crystal & method & result \\
\hline
tetragonal copper tungsten sulfide (001)/cubic gallium arsenide (110) heterointerface, lattice match 2 & r2SCAN+rVV10 with HSE06 band edges & valence band step from the substrate to the film -1.39 eV; conduction band step from the substrate to the film -0.393 eV \\
P-4m2 AlInAs2(100) [zincblende (110)] on P21/c La2SiO5(10-1) & r2SCAN+rVV10 with HSE06 band edges & valence band step from the substrate to the film 3.23 eV; conduction band step from the substrate to the film -1.61 eV \\
I41/amd In2S3(001) on F-43m GaAs(100) & r2SCAN+rVV10 with HSE06 band edges & valence band step from the substrate to the film -0.679 eV; conduction band step from the substrate to the film -0.0539 eV \\
cubic calcium fluoride (110)/pyrochlore calcium pyrotantalate (110) heterointerface & r2SCAN+rVV10 with HSE06 band edges & valence band step from the substrate to the film -3.57 eV; conduction band step from the substrate to the film 2.21 eV \\
olivine-type calcium orthogermanate (101)/hexagonal molybdenum ditelluride (0001) heterointerface & r2SCAN+rVV10 with HSE06 band edges & valence band step from the substrate to the film -1.16 eV; conduction band step from the substrate to the film 3.08 eV \\
cubic Cu$_3$VS$_4$(100)/cubic copper tantalum sulfide (100) heterointerface & r2SCAN+rVV10 with HSE06 band edges & valence band step from the substrate to the film 0.301 eV; conduction band step from the substrate to the film -0.544 eV \\
tetragonal potassium azide (101)/titanium dioxide (100) [P4$_2$/mnm] heterointerface & r2SCAN+rVV10 with HSE06 band edges & valence band step from the substrate to the film 1.02 eV; conduction band step from the substrate to the film 3.17 eV \\
cubic silver chloride (100)/cubic silicon(110) heterointerface, lattice match 4 & r2SCAN+rVV10 with HSE06 band edges & valence band step from the substrate to the film -1.19 eV; conduction band step from the substrate to the film 0.0515 eV \\
trigonal CaO$_2$H$_2$(0001)/cubic gallium nitride (110) heterointerface & r2SCAN+rVV10 with HSE06 band edges & valence band step from the substrate to the film -2.61 eV; conduction band step from the substrate to the film 0.532 eV \\
tetragonal barium ditelluride (101)/wurtz-stannite Cu$_2$HgSiS$_4$(110) heterointerface & r2SCAN+rVV10 with HSE06 band edges & valence band step from the substrate to the film 0.621 eV; conduction band step from the substrate to the film 0.0602 eV \\
half-Heusler lithium zinc nitride (110)/tetragonal germanium dioxide (100) heterointerface & r2SCAN+rVV10 with HSE06 band edges & valence band step from the substrate to the film 3.58 eV; conduction band step from the substrate to the film 1.73 eV \\
tetragonal Si$_3$Ge(110) [diamond structure (100)]/cubic SrN$_2$O$_6$(100) heterointerface & r2SCAN+rVV10 with HSE06 band edges & valence band step from the substrate to the film 4.62 eV; conduction band step from the substrate to the film -0.333 eV \\
P21/c TaON(100) on P63mc ZnO(10-10) & r2SCAN+rVV10 with HSE06 band edges & valence band step from the substrate to the film -0.414 eV; conduction band step from the substrate to the film 0.142 eV \\
P42/nmc HgI2(001) on I4/mmm Ca4P2O(001), fit 2 & r2SCAN+rVV10 with HSE06 band edges & valence band step from the substrate to the film -0.929 eV; conduction band step from the substrate to the film -1.20 eV \\
cubic zinc selenide (110)/tetragonal PZT 50/50 (110) [perovskite (100)] heterointerface, lattice match 2 & r2SCAN+rVV10 with HSE06 band edges & valence band step from the substrate to the film 0.983 eV \\
orthorhombic phosphorus(010)/orthorhombic calcium metaborate (101) heterointerface & r2SCAN+rVV10 with HSE06 band edges & valence band step from the substrate to the film 3.77 eV; conduction band step from the substrate to the film -3.06 eV \\
cubic strontium zirconate (110)/tetragonal copper indium diselenide (110) heterointerface & r2SCAN+rVV10 with HSE06 band edges & valence band step from the substrate to the film -2.50 eV; conduction band step from the substrate to the film 1.61 eV \\
rhombohedral aluminum fluoride (10-11)/tetragonal tellurium dioxide (101) heterointerface, lattice match 2 & r2SCAN+rVV10 with HSE06 band edges & valence band step from the substrate to the film -3.58 eV; conduction band step from the substrate to the film 3.04 eV \\
F-43m YNiSb(110) on I-42d CuGaSe2(110) & r2SCAN+rVV10 with HSE06 band edges & valence band step from the substrate to the film 0.548 eV; conduction band step from the substrate to the film -0.415 eV \\
cubic magnesium ditelluride (100)/chalcopyrite copper aluminum ditelluride (110) heterointerface & r2SCAN+rVV10 with HSE06 band edges & valence band step from the substrate to the film -0.361 eV; conduction band step from the substrate to the film -0.730 eV \\
orthorhombic TcP$_3$(100)/tetragonal tin monoxide (001) heterointerface & r2SCAN+rVV10 with HSE06 band edges & valence band step from the substrate to the film -0.277 eV; conduction band step from the substrate to the film 0.431 eV \\
tetragonal tin monoxide (001)/tetragonal copper aluminum diselenide (110) heterointerface & r2SCAN+rVV10 with HSE06 band edges & valence band step from the substrate to the film 0.630 eV; conduction band step from the substrate to the film -1.44 eV \\
tetragonal lithium hydroxide (001)/cubic hafnium oxide (110) heterointerface & r2SCAN+rVV10 with HSE06 band edges & valence band step from the substrate to the film -1.64 eV; conduction band step from the substrate to the film -0.887 eV \\
tetragonal Sr$_3$Ti$_2$O$_7$(001)/hexagonal magnesium telluride (11-20) heterointerface & r2SCAN+rVV10 with HSE06 band edges & valence band step from the substrate to the film -1.79 eV; conduction band step from the substrate to the film -1.45 eV \\